DFT results

formula & system & functional & remark & areal density of contacts from the film's Sc to the electrode's Al [per nm²] & shortest length of contacts from the film's Sc to the electrode's Al [Å] & mean length of contacts from the film's Sc to the electrode's Al [Å] \\
\hline
short-circuited Al(111)/wurtzite Al$_{0.67}$Sc$_{0.33}$N(0001)/Al(111) capacitor & 8 cation planes thick, ordered alloy with zigzag chains of the rarer cation, fcc Al strained to fit the film, abrupt single-domain model, with 1/3 F added for each outermost cation at its top interface, polarized away from the top interface, at the interface that the polarization points away from & r2SCAN+rVV10 & not checked against measurements; an electrode reconstructed & 7.2 & 3.21 & 3.24 \\
short-circuited Al(111)/wurtzite Ga$_{0.67}$Sc$_{0.33}$N(0001)/Al(111) capacitor & 8 cation planes thick, ordered alloy with zigzag chains of the rarer cation, fcc Al strained to fit the film, single domain, at the interface that the polarization points away from & r2SCAN+rVV10 & not checked against measurements; an electrode reconstructed; an interface reacted & 14.1 & 2.86 & 3.15 \\